Simulation summary

- silanol-terminated α-quartz SiO$_{2}$(0001) slab (geminal SiOH: 9.7 nm⁻²), intact adsorbed BH3, surface coverage 0.70 nm⁻²: r²SCAN on r²SCAN+rVV10 geometries change in the vacuum energy level from the adsorbate-free to the adsorbate-covered surface 0.38 eV
- Hf in place of one Ni atom 0.1 Å below the Ni/Si-terminated NiSi(010) surface, axes b < a < c, Hf relaxes off the site: r²SCAN+rVV10 on rescaled rev-vdW-DF2 geometries (remark: the same calculation in rev-vdW-DF2 missed its lab check on pure metals; metastable, as a structure with a displaced host atom lies lower) Hf-on-Ni substitutional formation energy E$_{form}$ with chemical potentials from the elemental solids (Ni ferromagnetic) 0.03 eV, energy of the impurity at this site relative to the same kind of site 5.0 Å deep (negative means more stable here) -2.34 eV
- clean (110) surface of IrO$_{2}$, etch step *Ir + *OH + HF(g) → *Ir-F + H2O(g) (HF turning OH into H2O; once the site has reacted with 1 HF), 1.20 nm² supercell: RPBE//r²SCAN+rVV10 (remark: not checked against measurements; a better way to the gas may need less; a structure isn't fully relaxed; its electronic state is in doubt; other bonds change too; the saddle covers only part of the step) effective activation energy E$_{a}$,eff (largest uphill climb from any state to a later one, desorption included) 1.53 eV
- reaction Cu(dmap)2* → Cu(CH3N(CH3)CH2C(CH3)O)(dmap)* + H* on Al-terminated θ-CuAl2(001) precovered with 16.4 H per nm², 1.83 nm² cell, dmap: 1-dimethylamino-2-propoxide: harmonic transition-state theory on rev-vdW-DF2 (remark: this method missed its lab check on clean surfaces' barriers; the saddle has no imaginary mode on a rigid slab; the surface itself rearranges; the layer rearranges into a higher form than its reference, and a lower one may exist; may include a further rebuilding of the surface; may be too fast, as any rise to the separated fragments isn't counted) log10 of the reactive sticking coefficient at 300 °C, neglecting site blocking by the layer 0.0
- clean monoclinic WO$_{3}$(001), ordered monolayer of C6H6O (R-OH → RO* + H*, R = phenyl, H* on a surface anion): optB88-vdW on rev-vdW-DF2 geometries (remark: this kind of calculation missed its lab check; at one density or more, protons moved, so the layer isn't quite the equation's product) molecular surface concentration (1.84 or 3.69, whichever has the lower energy per molecule) 3.69 molecules/nm²
- LaF$_{3}$(0001) surface, ligand transfer F* + SiHCl3 → Cl* + SiHFCl2, which hands Cl to a top La atom (originally bonded to 9 F), 1.33 nm² supercell: RPBE//r²SCAN+rVV10 (remark: not checked against measurements; other bonds change too) energy change from the most tightly bound state found to the separated products -0.19 eV
- Ru(0001) (clean surface), Cl atom (bonded to Nb) of intact adsorbed NbCl5, surface coverage 0.99 nm⁻²: r²SCAN ΔSCF on r²SCAN+rVV10 geometries (remark: not checked against measurements; a charge-transfer final state, so the main line may lie higher) ΔE$_{B}$(Cl 2p3/2) + Φ(adsorbate-free surface), relative to the average over 5 Cl bonded to Nb in gaseous NbCl$_{5}$ -3.36 eV, final-state (screening) part of the Cl 2p3/2 shift (relative to Cl bonded to Nb in gaseous NbCl5, a mean over 5 such atoms, after adding the adsorbate-free surface's work function) -1.94 eV
- C-type yttrium(III) oxide, migration of the Sn interstitial, path: the lowest for long-range travel, charge +4: DFT (r2SCAN) (remark: a rival form or path lies close; not checked against measurements) migration energy E$_{m}$ at ΔV/V$_{0}$ = -1.5% (hydrostatic) 1.890 eV, migration energy E$_{m}$ at ΔV/V$_{0}$ = +1.5% (hydrostatic) 1.671 eV, migration energy at -2% biaxial strain in the (001) plane for the most favorable orientation 1.658 eV, migration energy at +2% biaxial strain in the (001) plane for the most favorable orientation 1.171 eV, diffusion barrier for the most favourable orientation under uniaxial [110] loading, strain -1% 1.666 eV, diffusion barrier for the most favourable orientation under uniaxial [110] loading, strain +1% 1.568 eV
- Mo at the Cu Σ3 (112)[1$\bar{1}$0] symmetric tilt GB (fcc), solute on the roomiest Cu site, 0.63 nm² of boundary per solute atom: DFT (r2SCAN) (remark: this method missed its lab check) impurity segregation energy with respect to the substitutional position in bulk Cu (negative = attractive) -0.22 eV
- molybdenum (211) surface, bare before adsorption, with 1.0 × 10¹⁴ S atoms/cm² adsorbed, 0.97 nm² supercell: r²SCAN+rVV10 (remark: r2SCAN+rVV10's magnetism here may be an artefact; this method missed its lab check on level shifts) surface work function 4.26 eV, change in surface work function compared with the surface before modification 0.06 eV
- amorphous InGaZnO$_{4}$ with 6.9 OH/nm², band of the Ga-O stretch of O bonded to Ga and Si (mixed with the Si-O stretch of O bonded to Ga and Si; symmetric Si-C stretch of CH3 bonded to Si; one mode per cell) at the reacting site after the step O-H* + SiMe3(NMe2) → O-SiMe3* + HNMe2, 1.2 nm² surface cell: r²SCAN+rVV10 (remark: not checked against measurements; one small patch, and a learned potential made the glass; the product may have lower forms) IR intensity per cell with the field normal to the surface 9.6 km/mol
- tetragonal SrTiO3 in I4/mcm, Ru on Ti's site, net spin 2 μB at charge +2 and 3 μB at charge +1: DFT (r2SCAN) (remark: depends on the cell's size; may include a distortion of the host itself; such barriers missed their lab check, and real ones can be far lower) classical electron capture barrier at charge +2 from the configuration coordinate diagram 0.73 eV
- a-InGaZnO (In:Ga:Zn = 2:1:3), O atom (bonded to 2 In, 1 Ga and 1 Zn at 1.88 to 2.23 Å), pristine structure from quench run 5: HSE06 on r²SCAN geometries (remark: such values missed their lab check; a learned potential made the glass) oxygen-17 quadrupolar coupling C_Q -1.89 MHz
- Al vacancy near the pseudomorphic Al$_{0.25}$Ga$_{0.75}$N/GaN(0001) interface, 4.2 Å from interface 1 toward the Al$_{0.25}$Ga$_{0.75}$N interior, Ga-face ((0001)) GaN abutting Al$_{0.25}$Ga$_{0.75}$N, 4 N neighbour shell: hybrid DFT (HSE06) (remark: one site in one model) total spin moment in charge state 0 3 μB, shortest N···N separation across the vacancy, charge state 0 3.44 Å, max. Hirshfeld spin per atom (N, q = 0) 0.62 μB
- magnesia, substitutional Ga impurity at the Mg site neighboring a Mg monovacancy, charge 0, spin 1/2, about Cs symmetry, nucleus: O with 6 Mg at 2.08 to 2.15 Å, 2.95 Å from the atom with the most spin: PBEsol on HSE06 geometries (remark: HSE06, which gave the structure, may spread the hole too far) isotropic part of the ¹⁷O hyperfine tensor -0.70 MHz, anisotropic part b of the ¹⁷O hyperfine interaction (A∥ = a$_{iso}$ + 2b) -4.63 MHz, quadrupolar coupling constant χ of oxygen-17 -0.58 MHz, net unpaired spin inside the atomic Voronoi polyhedron 0.028 electrons
- zinc-blende SiGe, substitutional Au impurity at the Si site, alloy with ordered site occupancy, spin-only moment 2 μ_B at charge state +1, 1 μ_B at charge state 0: HSE06 + one-dimensional multiphonon theory (remark: the spin is unsure; a lower electronic state was found; from an extrapolated curve; such values missed their lab check badly, and real capture can be far faster) hole capture cross section by direct multiphonon emission at room temperature for the defect in charge state 0 4.2e-14 cm², hole capture cross section by direct multiphonon emission at 150 K for the defect in charge state 0 6e-14 cm², hole capture cross section by direct multiphonon emission at 450 K for the defect in charge state 0 3.2e-14 cm², nonradiative hole capture coefficient at room temperature, direct multiphonon emission, for a centre initially in charge state 0 7.3e-07 cm³/s, E$_{a}$ of the hole-capture cross-section σ$_{p}$(T) around 300 K (initial charge state q = 0) -0.02 eV
- intermediate in the aqueous cleavage of the Ge-O bond of Ge(GeH3)3-OH (a cluster model of germanium) by OH⁻, 3 further explicit waters, etchant at 1 mol/L, associative path; at this point: adduct: ωB97M-V/SMD//B3LYP-D4 Wiberg bond order between the central Ge and the leaving O 0.35, IAO-derived charge of the germanium center 0.46 e, leaving-oxygen IAO charge -0.87 e
- the gas-phase protolysis GeCl(OH)3 + H2O → Ge(OH)4 + HCl: CCSD(T)//ωB97X-D3(BJ) reaction enthalpy ΔH$_{r}$ (298 K) 20.5 kJ/mol
- the reaction 2 Ni(iPr-amd)2(g) + 1/2 Si2Cl6(g) + 15/2 H2(g) → Ni2Si(s) + 4 CH3CH(CH3)NCHCH3(g) + 4 CH3CHCH2(g) + 3 HCl(g) + 4 NH3(g), iPr-amd: N,N'-diisopropylacetamidinate: RPBE//rev-vdW-DF2 (remark: this method missed its lab check, putting depositions too far uphill) reaction energy (electronic) -3.53 eV, Gibbs free energy of reaction at 200 °C and 1 bar partial pressure of each gas -8.45 eV, Gibbs free energy of reaction at 300 °C and 1 bar partial pressure of each gas -9.57 eV, Gibbs free energy of reaction at 400 °C and 1 bar partial pressure of each gas -10.64 eV
- Sn–O bond cleavage in Sn(OH)$_{3}$-OSn(OH)$_{3}$ (a cluster model of SnO$_{2}$) by F⁻ in aqueous solution, 1 M etchant, 3 more waters treated explicitly, bond from the metal to the incoming group forms first: ωB97M-V/C-PCM//B3LYP-D4 (remark: this method missed its lab check; the change with temperature is unreliable; the metal has fewer neighbors than in many solids, so may react far more easily than its film; the metal may hold too few waters; ωB97M-V's barriers on metals are below measured ones; forms with a further bridge, which can be much lower, were left out) log10 k (Eyring, per bond, k in s⁻¹, 80 °C, 1 M etchant) 5.8
- antipolar orthorhombic (Pbca) Hf0.5Zr0.5O2 with Ti on 12.5% of the cation sites, clamped to the polar phase's (001) plane at 0% biaxial strain, in its own lowest orientation, one quasi-random Hf14Zr14Ti4O64 cell: r²SCAN+rVV10 mean Ti charge state from Bader partitioning, positive for electron loss 2.36 e, mean Hf charge state from Bader partitioning, positive for electron loss 2.73 e, mean Zr charge state from Bader partitioning, positive for electron loss 2.69 e, mean O charge state from Bader partitioning, positive for electron loss -1.33 e
- unmodified nickel (111), ordered monolayer of the amine C4H11N (R-NH2 → RNH2*, R = butyl): rev-vdW-DF2 (remark: this kind of calculation missed its lab check) molecular areal density of lowest energy per molecule (candidates 3.85, 4.81 and 5.5) 3.85 molecules/nm²
- corundum (aluminium oxide), substitutional Ni impurity at the Al site, total spin moment of 2 μB in the -1 charge state and 1 μB in the -2 charge state: DD-r²SCAN double acceptor level (-/2-) above E$_{v}$ 8.63 eV, double acceptor level (-/2-) below E$_{c}$ 1.52 eV
- splitting of the silicon–chlorine bond of Si(SiH$_{3}$)$_{3}$–Cl (a cluster mimicking silicon etched with a halogen) by HF$_{2}$⁻ in water, associative attack at 1 molar etchant, with 3 more water molecules included explicitly: PBE0-D3(BJ)/SMD//B3LYP-D4 (remark: this method missed its lab check) reactant-complex free energy at 25 °C, referenced to the free reactants 28.3 kJ/mol, relative Gibbs energy of TS1 (Si-F formation, 25 °C, separated reactants taken as zero) 32.2 kJ/mol, ΔG(INT) vs. separated reactants (adduct, 25 °C) -1.0 kJ/mol, ΔG(separated reactants → product complex) at 25 °C -16.9 kJ/mol